DFT results

We ran r2SCAN on KLu(SO<sub>4</sub>)<sub>2</sub> (space group R-3, No. 148) and found that its formation enthalpy is -2.23 eV per atom. We ran r2SCAN on Y<sub>2</sub>Ru<sub>2</sub>Ir<sub>3</sub>B<sub>4</sub> (space group Fmmm, No. 69) and found that its bulk elastic modulus is 220 GPa. When Sr<sub>2</sub>MgAg<sub>3</sub> (space group Cm, No. 8) is calculated with r2SCAN, the L* is 87, the CIELAB a* is -2, the CIE b* is 3 and the CIELAB chroma C* is 4. We ran r2SCAN + spin-orbit coupling on BaSr<sub>3</sub>N<sub>2</sub>H<sub>2</sub> (space group Cm, No. 8) and found that its r2SCAN band gap with spin-orbit coupling is 1.84 eV. When BaAgAsTe3 (space group P2_1/m, #11) is calculated with r2SCAN+rVV10, the convex hull distance ΔE<sub>hull</sub> is 66 meV per atom, the cohesive energy is 3.35 eV per atom, the calculated density is 6.37 g cm⁻³ and the heat of formation with spin-orbit effects included is -0.681 eV per atom. We ran r2SCAN+rVV10 shifted to the HSE06 gap on Cs<sub>2</sub>TiTeSe<sub>2</sub> (space group Cmcm, No. 63) and found that its refractive index n (λ → ∞) is 2.46, its optical permittivity ε<sub>opt</sub> is 6.04, its refractive index n (λ = 589 nm) is 2.52, its birefringence in the long-wavelength limit is 0.393, its birefringence Δn at 589 nm is 0.703 and its direct optical absorption onset E<sub>onset</sub> at 1 μm⁻¹ is 1.71 eV. We ran r2SCAN on CsZrF5 (space group P4/mmm) and found that its Bader volume averaged over Cs sites is 36.4 Å³, its Bader volume averaged over Zr sites is 9.9 Å³ and its Bader volume averaged over F sites is 17.8 Å³. We ran r2SCAN on Y<sub>4</sub>SnN<sub>3</sub> (space group P6<sub>3</sub>/mmc, No. 194) and found that its shear modulus μ is 85.8 GPa, its elastic modulus (E) is 210 GPa, its Poisson's ratio ν is 0.22, its calculated density is 6.08 g cm⁻³, its modulus of hydrostatic compression is 126 GPa and its universal elastic anisotropy index is 0.01.